DFT-PBEsol run on α-Ga4GeO8, ε = +3% along [010], all other strain components zero finished: energy relative to the unstrained structure = 10.22 meV per atom, uniaxial normal stress (compression negative) = 10.14 GPa
MACE-MPA-0 (machine-learned potential) run on ordered Hf0.5Zr0.5V3Ge2 (Amm2), ε_biax = +2.4% in the (001) plane finished: energy relative to the unstrained structure = 10.11 meV per atom, mean in-plane stress (negative in compression) = 3.954 GPa
MACE-MPA-0+D3(BJ) (machine-learned potential) run on ordered Mg0.5Hg0.5PbAs2 (I-4), ε_biax = -0.5% in the (001) plane finished: energy relative to the unstrained structure = 0.127 meV per atom, mean in-plane stress (negative in compression) = -0.137 GPa
DFT-PBEsol run on intermetallic BaCaPb (Pnma), (100)-plane biaxial strain: -1.5%, cell clamped out of plane finished: energy relative to the unstrained structure = 4.101 meV per atom, mean in-plane stress (negative in compression) = -1.094 GPa
r2SCAN+D3(BJ) run on KSbI4 (C2/m), (100)-plane biaxial strain: +1.5%, cell clamped out of plane finished: energy relative to the unstrained structure = 1.599 meV per atom, mean in-plane stress (negative in compression) = 0.410 GPa
DFT (LDA) run on MgZn2O3 (I-4m2), +2% biaxial strain in the (110) plane finished: energy relative to the unstrained structure = 2.681 meV per atom, mean in-plane stress (negative in compression) = 1.811 GPa
SevenNet-0 (machine-learned potential) run on Fe2Sb3 (iron antimonide) (R-3c), ε_biax = +1.5% in the (0001) plane (remark: doubtful: it relaxed to a cell whose proportions differ from the given one's by over 8%) finished: energy relative to the unstrained structure = 1.923 meV per atom, mean in-plane stress (negative in compression) = 1.050 GPa
DFT-r2SCAN run on CoCeGeH (P4/nmm), ε_biax = -0.8% in the (110) plane finished: energy relative to the unstrained structure = 1.512 meV per atom, mean in-plane stress (negative in compression) = -1.738 GPa
DFT-PBEsol run on CuSrO6I (P-31c), ε_biax = -2% in the (0001) plane finished: energy relative to the unstrained structure = 8.084 meV per atom, mean in-plane stress (negative in compression) = -4.663 GPa
DFT-PBEsol run on BaCuZn2 (Cmcm), +1% biaxial strain in the (100) plane finished: energy relative to the unstrained structure = 0.725 meV per atom, mean in-plane stress (negative in compression) = 0.647 GPa
mBEEF run on intermetallic Nb2V3Mo (R-3m), (0001)-plane biaxial strain: -3%, cell clamped out of plane finished: energy relative to the unstrained structure = 41.77 meV per atom, mean in-plane stress (negative in compression) = -15.89 GPa
DFT (LDA) run on GaSCl (Amm2), ε_biax = -0.75% in the (001) plane (remark: doubtful: it relaxed to a cell whose proportions differ from the given one's by over 8%) finished: energy relative to the unstrained structure = 0.967 meV per atom, mean in-plane stress (negative in compression) = -0.680 GPa
DFT-r2SCAN run on Cd3SnSeTe3 (Amm2), +1.5% [100]/[010] shear strain finished: energy relative to the unstrained structure = 0.252 meV per atom, shear stress component = 0.159 GPa
MACE-MPA-0 (machine-learned potential) run on intermetallic Nb3Ir (Pm-3n), ε_biax = +1.2% in the (111) plane finished: energy relative to the unstrained structure = 4.692 meV per atom, mean in-plane stress (negative in compression) = 3.598 GPa
DFT-r2SCAN run on NiGe (P213), +2% uniaxial strain along [111], other dimensions held finished: energy relative to the unstrained structure = 3.235 meV per atom, uniaxial normal stress (compression negative) = 3.942 GPa
MACE-MPA-0 (machine-learned potential) run on SrNiCuSi (P63mc), +0.8% uniaxial strain along [11-20] finished: energy relative to the unstrained structure = 0.552 meV per atom, uniaxial normal stress (compression negative) = 1.137 GPa
DFT-r2SCAN run on delafossite CuScO2 (R-3m), ε_biax = +1.5% in the (0001) plane finished: energy relative to the unstrained structure = 3.737 meV per atom, mean in-plane stress (negative in compression) = 3.381 GPa
MACE-MPA-0 (machine-learned potential) run on In6NSb2PAs2 (Cm), +2.4% biaxial strain in the (001) plane finished: energy relative to the unstrained structure = 7.373 meV per atom, mean in-plane stress (negative in compression) = 1.730 GPa
PET-OMat-S (machine-learned potential) run on Ga2Sn4BiAs (gallium tin bismuth arsenide) (Aem2), ε_biax = +2.4% in the (001) plane finished: energy relative to the unstrained structure = 6.032 meV per atom, mean in-plane stress (negative in compression) = 1.194 GPa
DFT-PBEsol run on K4Au2PBi (Amm2), -2% uniaxial strain along [100] finished: energy relative to the unstrained structure = 0.425 meV per atom, uniaxial normal stress (compression negative) = -0.201 GPa
PET-MAD-S 1.6 (machine-learned potential) run on intermetallic Y4Zn4AlPb (P4/m), ε_biax = -2.4% in the (100) plane finished: energy relative to the unstrained structure = 10.53 meV per atom, mean in-plane stress (negative in compression) = -3.304 GPa
optB86b-vdW run on Ge2STe (R3m), +1.5% biaxial strain in the (0001) plane finished: energy relative to the unstrained structure = 3.180 meV per atom, mean in-plane stress (negative in compression) = 1.429 GPa
PET-MAD-S 1.6 (machine-learned potential) run on Ge2N2O (Cmc21), +0.75% axial strain in the [100] direction finished: energy relative to the unstrained structure = 0.396 meV per atom, uniaxial normal stress (compression negative) = 1.247 GPa
MACE-MPA-0 (machine-learned potential) run on SnAg2S2Te (Cmc21), +1.5% axial strain in the [100] direction finished: energy relative to the unstrained structure = 0.667 meV per atom, uniaxial normal stress (compression negative) = 0.526 GPa